{"formula": "bare Ru(0001) versus amorphous Si3N4 with 4.3 F and 4.3 NH per nm²", "case": "initial uptake of tricarbonyl(trimethylenemethane)ruthenium with no inhibitor, at 10 Pa precursor", "xc": "transition-state theory on r2SCAN+rVV10 (no better than guessing on published processes)", "remark": "this method missed its lab check on sticking probabilities; first steps on ideal surfaces, not a film's selectivity; one patch of a glass that a learned potential made; the limits are for a further step that takes 1 s or no time; the slab has a lower form; this approach missed its lab check on selectivity; uptake on Ru(0001) may be too high; uptake on fluorinated Si3N4 may be too low", "lower limit of log10 of the uptake rate on Ru(0001) over that on fluorinated Si3N4 (250 °C)": 12.9, "lower limit of log10 of the uptake rate on Ru(0001) over that on fluorinated Si3N4 (350 °C)": 11.6, "upper limit of log10 of the uptake rate on Ru(0001) over that on fluorinated Si3N4 (250 °C)": 15.1, "upper limit of log10 of the uptake rate on Ru(0001) over that on fluorinated Si3N4 (350 °C)": 14.3}